DFT results

Q: What does r²SCAN give for an O vacancy (charge +1; the missing O was bonded to 3 In and 1 Ga; nearest metals In at 1.8 Å, Ga at 2.0 Å, In at 2.5 Å, In at 2.6 Å and Zn at 3.2 Å) in low-density amorphous InGaZnO4 (5.53 g/cm³) (remark: not checked against measurements; a learned potential made the glass; this form is never the stable one in HSE06)?
A: The overall ESR hyperfine broadening from In, Ga and H nuclei (standard deviation σ) is 189.1 mT, the rms EPR linewidth ΔB_rms (whole pattern, In, Ga and H hyperfine structure, top-contributing nucleus left out) is 31.0 mT and the spin participation number divided by the number of atoms in the cell (N ≈ 170) is 0.059.